heavily doped GaAs (F-43m) with 1.56% substitution of As by Sb ([Sb] = 3.4×10²⁰ cm⁻³) (periodic array of neutral dopants, at the undoped r2SCAN lattice) was studied in r2SCAN (remark: not checked against measurements), where its theoretical bandgap variation arising from impurity-induced lattice strain alone equals -0.032 eV.
diamond-structure Si (Fd-3m) in which Cd replaces 1.56% of the atoms (N_Cd = 7.7×10²⁰ cm⁻³) (periodic array of neutral dopants, at the undoped r2SCAN lattice) was studied in r2SCAN (remark: not checked against measurements), where its theoretical bandgap variation arising from impurity-induced lattice strain alone equals 0.013 eV.